crystal & space group & case & functional & remark & result \\
\hline
fragmentation of adsorbed Ta(CH$_{3}$)$_{2}$ into Ta(CH$_{3}$) and CH$_{3}$ adspecies on Al-terminated Al$_{3}$Ta(110) & - & - & rev-vdW-DF2 & the saddle has no imaginary mode on a rigid slab & Ta-C distance in the transition state (breaking bond) 3.27 Å; net Bader charge on the adsorbate in the transition state -1.34 e; zero-point correction to the forward barrier -0.02 eV \\
monoclinic hafnia & - & point defect P$_{\mathrm{Hf}}$, defect charge -1, P relaxes away from the ideal site & r²SCAN & - & displacement of P from the lattice site 0.59 Å \\
Ru & P63/mmc & I2 stacking fault on (0001) & PBEsol on r2SCAN geometries & not checked against measurements & fault energy 651 mJ/m² \\
Si$_{42}$C$_{10}$O$_{64}$ model of amorphous silicon oxycarbide containing 9 at.% carbon and no hydrogen & - & one NO molecule, at one cell's limiting aperture, a ring window of 9 Si and 9 O atoms, centered 2.42 Å from the closest atom of the undeformed glass, nearest contact N–O 2.52 Å & r2SCAN+rVV10 & not checked against measurements; the glass is a bond-switching model; the search can miss sites where the gas takes an electron or reacts & barrier to permeation (highest point of the easiest path through the glass, relative to the free gas) 0.08 eV; barrier to diffusion (highest point of the easiest path through the glass, relative to the lowest site) 0.43 eV; zero-point correction to the barrier to permeation 0.04 eV \\
amorphous InGaZnO4 of low density (5.24 g/cm³) & - & In atom (with a share of the trapped electrons; neighbours O at 2.16, 2.18, 2.20 and 2.29 Å; nearest metal Ga at 2.64 Å; 2.96 Å from the defect) at interstitial H (charge -1; as a hydroxyl; nearest metals Zn at 2.7 Å, In at 2.8 Å, Ga at 2.8 Å, In at 3.0 Å and Zn at 3.1 Å) & r²SCAN & such values missed their lab check, which had only other elements; a learned potential made the glass; metals trap two of the electrons, and in HSE06 such forms are almost never as stable as charge +1; includes a lasting rearrangement of the glass & quadrupole coupling C_Q of ¹¹⁵In -274 MHz; field-gradient asymmetry η 0.24 \\
N-substituted o-Hf$_{0.5}$Zr$_{0.5}$O$_{2}$ (Pca2₁, polar) with N on 3.12% of anion sites and compensating vacancies on 1.56% of O sites & - & (001)-oriented film at 0% biaxial strain, single Hf$_{16}$Zr$_{16}$O$_{61}$N$_{2}$ special quasirandom structure & r2SCAN+rVV10 & - & effective coordination number of N 3.8; mean bond length of N 2.131 Å \\
amorphous Al2O3 with 7.2 OH per nm² & - & full inhibitor layer of (dimethylamino)dimethyl(octyl)silane (bound by SiMe2(nOct)(NMe2) + H* → SiC10H23* + C2H7N), 1.11 nm² cell, 2.7 molecules per nm² & r2SCAN+rVV10 & one patch of a glass that a learned potential made; the slab has a lower form & mean length of the Si-O bonds to the surface 1.63 Å; mean Bader charge of a molecule's largest adsorbed fragment 0.83 e; change in the cell's dipole moment from the uninhibited surface (positive if its positive end points outward) -0.02 e Å \\
an isolated pair of neutral As and Se atoms & - & lowest electronic state found, relative to the separate atoms & scalar-relativistic ωB97M-V & not checked against measurements & interaction energy (0.25 Å apart) 11342.2 eV; interaction energy (0.3 Å apart) 7350.4 eV; interaction energy (0.35 Å apart) 4890.1 eV; interaction energy (0.4 Å apart) 3415.8 eV; interaction energy (0.45 Å apart) 2443.7 eV; interaction energy (0.5 Å apart) 1778.6 eV \\
gas-phase reaction MoOCl4 + cyclo[OSiH2OSiH2OSiH2] → MoO(OSiH2OSiH2OSiH2Cl)Cl3 & - & second reactant: a molecular model of a siloxane ring of three Si; surface modeled: silica & PBE0-D3(BJ)//ωB97X-D3(BJ) & not checked against measurements; the new group bends back onto the metal, which a surface may not allow & reaction enthalpy at 298 K -43.3 kJ/mol \\
ScAl & Pm$\bar{3}$m & 0.2 atomic percent excess scandium & r2SCAN + dilute-defect thermodynamics & this method missed its lab check on diffusion in compounds; a lower path may exist & effective activation energy at 300 °C of diffusion by the Sc interstitial, formation plus migration 4.68 eV \\
hcp Ti(0001) / L12 Al3Sc(111) junction & - & stack given from the bottom up, 4/1 in-plane cell matching, maximum strain 0.8%, parallel close-packed rows & r2SCAN + Landauer transport & this method missed its lab check on sharp joins of pure metals; an idealized interface; may not be converged & specific resistance 8.50 fΩ m²; mean electron reflection probability (incident from the lower Ti) 85.6 %; mean electron reflection probability (incident from the upper Al3Sc) 81.8 %; Landauer conductance per area 0.09849 ×10¹⁵ S/m² \\
CF2C(O)O adsorbed on Ir(111) & - & - & r2SCAN+rVV10//rev-vdW-DF2 & the same calculation in rev-vdW-DF2 missed its lab check & formation energy (against H2O(g), CH4(g), HF(g) and H2(g)) 4.01 eV \\
CHNH2 adsorbed on Si-terminated tetragonal MoSi2(112) & - & - & rev-vdW-DF2 & the surface itself rearranges & shortest bond from adsorbate C to surface Si 1.96 Å; C-H bond length within the adsorbate 1.10 Å; C-N bond length within the adsorbate 1.42 Å; N-H bond length within the adsorbate 1.02 Å \\
indium zinc oxide (amorphous, 1 In per 3 Zn) & - & Zn atom (neighbours O at 1.98, 1.99, 2.00 and 2.01 Å; nearest metal Zn at 2.81 Å), defect-free, melt-quenched sample 4 & r2SCAN ΔSCF & not checked against measurements; a learned potential made the glass & core-level Zn 2p binding-energy shift (relative to its element's mean in the defect-free film) -0.28 eV \\
Al3Sc & Pm-3m & free-standing 1.89 nm thick (111) film, 8 atomic layers, with 3.5 H atoms/nm² adsorbed in an ordered layer on the top face, 300 K, current along [10-1] & r²SCAN & not checked against measurements & ballistic conductance per width 7.91 G₀/nm; ballistic conductance per cross-sectional area 0.325 ×10¹⁵ S/m²; ratio to the bulk's ballistic conductance per area 0.568; ratio to the bulk's conductivity (at the same constant relaxation time) 0.332; ratio to the clean film's ballistic conductance (along the same crystal direction) 0.843 \\
the transition state of the gas-phase ligand exchange Mo(CH2CHCH2)Cp(CO)2 + Zn(C2H5)2 → Mo(C2H5)Cp(CO)2 + Zn(CH2CHCH2)(C2H5) & - & singlet path, step 1 of 2 & ωB97X-D3(BJ) & - & magnitude of the imaginary frequency 104 cm-1; total Hirshfeld charge on the first reactant's atoms 0.11 e \\
COOH(ads) → CO(ads) + OH(ads) on NiSi(010) (Ni–Si termination, axis order b < a < c) & - & - & optB88-vdW//rev-vdW-DF2 & not checked against measurements & reaction energy (each species adsorbed separately) -0.73 eV \\
adsorbate-free Co(0001) & - & Cl atom (in Cl3Mo; bonded to Mo, and to Co of the surface; one of 2 alike) of the adsorbed product of the step MoCl4* → MoCl3* + Cl* (earlier: MoCl5 dissociates at its bond to Cl), surface coverage 1.19 nm⁻² & RPBE ΔSCF on r2SCAN+rVV10 geometries & not checked against measurements; the product may have lower forms & core-level Cl 2p3/2 binding-energy shift (relative to Cl bonded to H in gaseous HCl, after adding the adsorbate-free surface's work function) -4.06 eV \\
an isolated pair of neutral Mg and Sn atoms & - & lowest electronic state found, classical scattering by the repulsive part of the potential, Mg striking Sn at rest, by laboratory energy & scalar-relativistic r2SCAN & not checked against measurements & nuclear stopping cross section (at 120 eV) 128 eV Å²; nuclear stopping cross section (at 361 eV) 231 eV Å²; nuclear stopping cross section (at 1205 eV) 380 eV Å²; nuclear stopping cross section (at 3614 eV) 540 eV Å² \\
reaction SbFBr$_{2}$(g) + e⁻ → SbFBr(g) + Br⁻(g) & - & - & r2SCAN-D4//ωB97X-D3(BJ) & not checked against measurements & thermochemical threshold energy at 0 K -0.37 eV \\
HZO & Pc & point defect N$_{\mathrm{O}}$, polar orthorhombic phase, Hf and Zr in alternate (001) planes, charge +2, spin 1/2, on the O site with 2 Hf and 1 Zr at a mean 2.11 Å, about C1 symmetry, nucleus: Zr with 7 O at 2.02 to 2.45 Å, 3.25 Å from the atom with the most spin & PBEsol on HSE06 geometries & the isotropic part lacks core polarization & axial ⁹¹Zr hyperfine coupling b (A∥ = a + 2b) -2.74 MHz \\
wurtzite gallium(III) nitride & - & point defect Rh$_{\mathrm{Ga}}$, μ$_{tot}$(q = 0) = 2 μB, μ$_{tot}$(q = -1) = 3 μB & HSE06 & such values missed their lab check & relaxation energy (charge 0, from the geometry of charge -1) 0.63 eV; Huang Rhys factor (charge 0, from the geometry of charge -1) 13; effective phonon energy (charge 0, along the 0/-1 configuration coordinate) 43 meV; relaxation energy (charge -1, from the geometry of charge 0) 0.66 eV; Huang Rhys factor (charge -1, from the geometry of charge 0) 14; effective phonon energy (charge -1, along the 0/-1 configuration coordinate) 41 meV \\
electron-impact ion-pair formation from gas-phase H$_{2}$S giving SH⁺ and H⁻ & - & - & PBE0-D3(BJ)//ωB97X-D3(BJ) & not checked against measurements & thermochemical threshold energy at 0 K 13.52 eV \\
a-In–Ga–Zn–O with cation ratio In:Ga:Zn = 2:2:1 & - & In atom (bonded to 5 O; 3.27 Å from the defect) at interstitial H (charge +1; as a hydroxyl; nearest metals In at 2.4 Å, In at 2.6 Å, Ga at 2.7 Å, In at 3.1 Å and In at 3.3 Å) & r²SCAN & not checked against measurements; a learned potential made the glass; includes a lasting rearrangement of the glass; without the cell's charged background, about 0.2 eV higher per unit of positive charge; with the core hole its sign may differ & initial-state In 1s binding-energy shift (relative to its element's mean in the defect-free film) 0.22 eV; initial-state In 1s binding-energy shift (relative to the same atom without the defect) 0.06 eV \\